Computed values

When an O atom (bonded to 1 In, 2 Ga and 1 Zn; 2.57 Å from the defect) at an O vacancy (charge +2; the missing O was bonded to 1 In, 2 Ga and 1 Zn; nearest metals Ga at 1.9 Å, Zn at 2.2 Å, In at 2.3 Å, Ga at 2.4 Å and Ga at 3.5 Å) in amorphous In-Ga-Zn-O (In:Ga:Zn = 1:4:1) is calculated with DFT-r2SCAN (remark: not checked against measurements; a learned potential made the glass; includes a lasting rearrangement of the glass; without the cell's charged background, about 0.2 eV higher per unit of positive charge; with the core hole its sign may differ), the O 1s binding energy shift in the initial-state approximation, relative to the O mean in the pristine film is 0.24 eV and the O 1s binding energy shift in the initial-state approximation, relative to the same atom without the defect is 0.18 eV.

When an O atom (bonded to 1 Ga and 2 Zn; to 2 Ga and 2 Zn without the defect; 2.20 Å from the defect) at an O vacancy holding two H (charge 0; as two H on metals; the missing O was bonded to 2 Ga and 1 Zn; nearest metals Ga at 1.7 Å, Ga at 1.9 Å, Zn at 2.0 Å, Ga at 3.0 Å and Ga at 3.2 Å) in amorphous ternary oxide containing gallium and zinc in a mole ratio of 5 to 1 is calculated with DFT-r2SCAN (remark: not checked against measurements; a learned potential made the glass; with the core hole its sign may differ), the O 1s binding energy shift in the initial-state approximation, relative to the O mean in the pristine film is -0.77 eV and the O 1s binding energy shift in the initial-state approximation, relative to the same atom without the defect is -0.17 eV.

We ran DFT-r2SCAN on an O atom (bonded to 2 In, 1 Ga and 1 Zn; 2.85 Å from the defect) at an O vacancy (charge +2; the missing O was bonded to 2 In and 2 Zn; nearest metals In at 2.4 Å, In at 2.4 Å, Zn at 2.6 Å, Zn at 3.4 Å and Zn at 3.5 Å) in amorphous In-Ga-Zn-O (In:Ga:Zn = 2:1:3) (remark: not checked against measurements; a learned potential made the glass; without the cell's charged background, about 0.2 eV higher per unit of positive charge; with the core hole its sign may differ) and found that its O 1s binding energy shift in the initial-state approximation, relative to the O mean in the pristine film is -0.07 eV and its O 1s binding energy shift in the initial-state approximation, relative to the same atom without the defect is 0.09 eV.

We ran DFT-r2SCAN on an O atom (bonded to 1 Ga and 2 Zn; 3.02 Å from the defect) at interstitial H (charge -1; as a hydroxyl; nearest metals Zn at 2.3 Å, Zn at 2.4 Å, Zn at 2.6 Å, Zn at 2.7 Å and Ga at 3.0 Å) in amorphous Ga-Zn oxide (Ga:Zn = 1:2) (remark: not checked against measurements; a learned potential made the glass; metals trap two of the electrons, and in HSE06 such forms are almost never as stable as charge +1; includes a lasting rearrangement of the glass; without the cell's charged background, about 0.2 eV higher per unit of positive charge; with the core hole its sign may differ) and found that its O 1s binding energy shift in the initial-state approximation, relative to the O mean in the pristine film is -0.11 eV and its O 1s binding energy shift in the initial-state approximation, relative to the same atom without the defect is 0.18 eV.

When an O atom (neighbours Ga at 1.84 Å (which has 4 O), Ga at 1.87 Å (4 O), Zn at 1.93 Å (4 O)) in amorphous ternary oxide containing gallium and zinc in a mole ratio of 2 to 1 (non-defective cell, melt-quench realization 5) is calculated with DFT-r2SCAN (remark: not checked against measurements; a learned potential made the glass), the O 1s binding energy shift in the initial-state approximation, relative to the O mean in the pristine film is 0.14 eV.

When an O atom (bonded to 3 In; to 4 In without the defect; 3.85 Å from the defect) at an O vacancy with one H 2.3 Å away (charge -1; as H on metal; the missing O was bonded to 3 In; the metals nearest to the vacant site are In at 1.5 Å, In at 1.9 Å, In at 2.3 Å, In at 3.1 Å and In at 3.5 Å) in amorphous In-Ga-Zn-O (In:Ga:Zn = 10:1:1) is calculated with DFT-r2SCAN (remark: not checked against measurements; a learned potential made the glass; it may ionize in a larger cell; metals trap two of the electrons, and in HSE06 such forms are almost never as stable as charge +1; without the cell's charged background, about 0.2 eV higher per unit of positive charge; with the core hole its sign may differ), the O 1s binding energy shift in the initial-state approximation, relative to the O mean in the pristine film is -0.35 eV and the O 1s binding energy shift in the initial-state approximation, relative to the same atom without the defect is -0.04 eV.

When an O atom (neighbours Ga at 1.80 Å (which has 4 O), Zn at 1.96 Å (4 O), Zn at 1.99 Å (5 O); 3.98 Å from the defect) at an O vacancy holding one H (charge -1; as H on metal; the missing O was bonded to 2 In and 2 Zn; nearest metals In at 1.7 Å, Zn at 1.9 Å, In at 2.1 Å, Zn at 2.4 Å and Ga at 3.4 Å) in amorphous InGaZnO4 (cooled at 3 K/ps) is calculated with DFT-r2SCAN (remark: not checked against measurements; a learned potential made the glass; it may ionize in a larger cell; metals trap two of the electrons, and in HSE06 such forms are almost never as stable as charge +1; without the cell's charged background, about 0.2 eV higher per unit of positive charge; with the core hole its sign may differ), the O 1s binding energy shift in the initial-state approximation, relative to the O mean in the pristine film is -0.78 eV and the O 1s binding energy shift in the initial-state approximation, relative to the same atom without the defect is -0.94 eV.

We ran DFT-r2SCAN on an O atom (bonded to 3 Ga; 2.32 Å from the defect) at an O vacancy holding one H (charge -1; as H on metal; the missing O was bonded to 3 Ga; nearest metals Ga at 1.7 Å, Ga at 1.7 Å, Ga at 2.0 Å, Ga at 3.3 Å and Ga at 3.3 Å) in amorphous Ga2O3 (remark: not checked against measurements; a learned potential made the glass; metals trap two of the electrons; without the cell's charged background, about 0.2 eV higher per unit of positive charge; with the core hole its sign may differ) and found that its O 1s binding energy shift in the initial-state approximation, relative to the O mean in the pristine film is -0.51 eV and its O 1s binding energy shift in the initial-state approximation, relative to the same atom without the defect is -0.32 eV.

When an O atom (bonded to 2 In and 1 Ga; 3.19 Å from the defect) at an O vacancy with one H 3.4 Å away (charge -1; as H on metal; the missing O was bonded to 2 In, 1 Ga and 1 Zn; the metals nearest to the vacant site are In at 1.5 Å, In at 1.8 Å, In at 2.6 Å, In at 2.8 Å and Ga at 3.4 Å) in amorphous In-Ga-Zn-O (In:Ga:Zn = 2:3:1) is calculated with DFT-r2SCAN (remark: not checked against measurements; a learned potential made the glass; metals trap two of the electrons, and in HSE06 such forms are almost never as stable as charge +1; without the cell's charged background, about 0.2 eV higher per unit of positive charge; with the core hole its sign may differ), the O 1s binding energy shift in the initial-state approximation, relative to the O mean in the pristine film is 0.25 eV and the O 1s binding energy shift in the initial-state approximation, relative to the same atom without the defect is 0.18 eV.

We ran DFT-r2SCAN on an O atom (bonded to 1 In and 2 Ga; 3.71 Å from the defect) at an O vacancy (charge +2; the missing O was bonded to 1 In and 2 Ga; nearest metals Ga at 2.1 Å, Ga at 2.3 Å, In at 3.2 Å, In at 3.4 Å and Ga at 3.5 Å) in amorphous In-Ga-Zn-O (In:Ga:Zn = 1:2:1) (remark: not checked against measurements; a learned potential made the glass; the structure isn't a minimum in HSE06; includes a lasting rearrangement of the glass; without the cell's charged background, about 0.2 eV higher per unit of positive charge; with the core hole its sign may differ) and found that its O 1s binding energy shift in the initial-state approximation, relative to the O mean in the pristine film is 0.22 eV and its O 1s binding energy shift in the initial-state approximation, relative to the same atom without the defect is -0.26 eV.

We ran DFT-r2SCAN on an O atom (bonded to 1 In and 3 Zn; 3.65 Å from the defect) at an O vacancy with one H 2.9 Å away (charge -1; as H on metal; the missing O was bonded to 4 Zn; the metals nearest to the vacant site are Zn at 1.1 Å, Zn at 1.6 Å, Zn at 2.2 Å, Zn at 3.2 Å and Zn at 3.3 Å) in amorphous In-Ga-Zn oxide (In:Ga:Zn = 1:1:4) (remark: not checked against measurements; a learned potential made the glass; metals trap two of the electrons, and in HSE06 such forms are almost never as stable as charge +1; includes a lasting rearrangement of the glass; without the cell's charged background, about 0.2 eV higher per unit of positive charge; with the core hole its sign may differ) and found that its O 1s binding energy shift in the initial-state approximation, relative to the O mean in the pristine film is -0.16 eV and its O 1s binding energy shift in the initial-state approximation, relative to the same atom without the defect is -0.03 eV.

When an O atom (of a hydroxyl; neighbours In at 2.15 Å (which has 5 O), In at 2.34 Å (6 O), In at 2.37 Å (6 O); H at 0.975 Å; 0.98 Å from the defect) at interstitial H (charge -1; as a hydroxyl; nearest metals In at 2.5 Å, In at 2.5 Å, In at 2.8 Å, In at 3.0 Å and In at 3.3 Å) in amorphous ternary oxide containing indium and gallium in a mole ratio of 3 to 1 is calculated with DFT-r2SCAN (remark: not checked against measurements; a learned potential made the glass; it may ionize in a larger cell; metals trap two of the electrons, and in HSE06 such forms are almost never as stable as charge +1; includes a lasting rearrangement of the glass; without the cell's charged background, about 0.2 eV higher per unit of positive charge; with the core hole its sign may differ), the O 1s binding energy shift in the initial-state approximation, relative to the O mean in the pristine film is 0.89 eV and the O 1s binding energy shift in the initial-state approximation, relative to the same atom without the defect is 0.88 eV.